Computed values

Formula, Case, Functional, Remark, Result
free pair of neutral rubidium and iridium atoms, "interaction energy as a fraction of the bare internuclear repulsion, lowest state identified", scalar-relativistic r²SCAN, "not checked against measurements; lacks spin-orbit coupling, which matters here", Coulomb screening function at an internuclear distance of 1.1 Å 0.00381; Coulomb screening function at an internuclear distance of 1.2 Å 0.00260; Coulomb screening function at an internuclear distance of 1.3 Å 0.00177; Coulomb screening function at an internuclear distance of 1.4 Å 0.00118; Coulomb screening function at an internuclear distance of 1.5 Å 0.000773; Coulomb screening function at an internuclear distance of 1.6 Å 0.000488
free pair of neutral bromine and gold atoms, "interaction energy as a fraction of the bare internuclear repulsion, lowest state identified", scalar-relativistic r²SCAN, not checked against measurements, Coulomb screening function at an internuclear distance of 0.35 Å 0.0831; Coulomb screening function at an internuclear distance of 0.4 Å 0.0654; Coulomb screening function at an internuclear distance of 0.45 Å 0.0519; Coulomb screening function at an internuclear distance of 0.5 Å 0.0410; Coulomb screening function at an internuclear distance of 0.6 Å 0.0261; Coulomb screening function at an internuclear distance of 0.7 Å 0.0175
free pair of neutral scandium and antimony atoms, "interaction energy as a fraction of the bare internuclear repulsion, lowest state identified", scalar-relativistic r²SCAN, not checked against measurements, Coulomb screening function at an internuclear distance of 0.6 Å 0.0404; Coulomb screening function at an internuclear distance of 0.7 Å 0.0276; Coulomb screening function at an internuclear distance of 0.8 Å 0.0197; Coulomb screening function at an internuclear distance of 0.9 Å 0.0146; Coulomb screening function at an internuclear distance of 1 Å 0.0109; Coulomb screening function at an internuclear distance of 1.1 Å 0.00815
free pair of neutral germanium and tantalum atoms, "interaction energy as a fraction of the bare internuclear repulsion, lowest state identified", scalar-relativistic r²SCAN, "not checked against measurements; lacks spin-orbit coupling, which matters here", Coulomb screening function at an internuclear distance of 1 Å 0.00522; Coulomb screening function at an internuclear distance of 1.1 Å 0.00360; Coulomb screening function at an internuclear distance of 1.2 Å 0.00248; Coulomb screening function at an internuclear distance of 1.3 Å 0.00170; Coulomb screening function at an internuclear distance of 1.4 Å 0.00116; Coulomb screening function at an internuclear distance of 1.5 Å 0.000770
an isolated pair of neutral Cd and Bi atoms, "lowest electronic state found, the interaction energy over the bare nuclei's repulsion", scalar-relativistic r²SCAN, "not checked against measurements; lacks spin-orbit coupling, which matters here", Coulomb screening function at an internuclear distance of 2 Å 0.000172; Coulomb screening function at an internuclear distance of 2.2 Å 7.54e-05; Coulomb screening function at an internuclear distance of 2.4 Å 3.14e-05; Coulomb screening function at an internuclear distance of 2.6 Å 3.17e-06; Coulomb screening function at an internuclear distance of 2.8 Å -1.07e-05
free pair of neutral manganese and iodine atoms, "interaction energy as a fraction of the bare internuclear repulsion, lowest state identified", scalar-relativistic r²SCAN, not checked against measurements, Coulomb screening function at an internuclear distance of 2.2 Å -0.000244
free pair of neutral rubidium and tin atoms, "interaction energy as a fraction of the bare internuclear repulsion, lowest state identified", scalar-relativistic r²SCAN, not checked against measurements, Coulomb screening function at an internuclear distance of 1.3 Å 0.00348; Coulomb screening function at an internuclear distance of 1.4 Å 0.00261; Coulomb screening function at an internuclear distance of 1.5 Å 0.00196; Coulomb screening function at an internuclear distance of 1.6 Å 0.00147; Coulomb screening function at an internuclear distance of 1.8 Å 0.000818; Coulomb screening function at an internuclear distance of 2 Å 0.000450
free pair of neutral argon and strontium atoms, "interaction energy as a fraction of the bare internuclear repulsion, lowest state identified", scalar-relativistic r²SCAN, not checked against measurements, Coulomb screening function at an internuclear distance of 1.2 Å 0.00838; Coulomb screening function at an internuclear distance of 1.3 Å 0.00650; Coulomb screening function at an internuclear distance of 1.4 Å 0.00500; Coulomb screening function at an internuclear distance of 1.5 Å 0.00385; Coulomb screening function at an internuclear distance of 1.6 Å 0.00295; Coulomb screening function at an internuclear distance of 1.8 Å 0.00170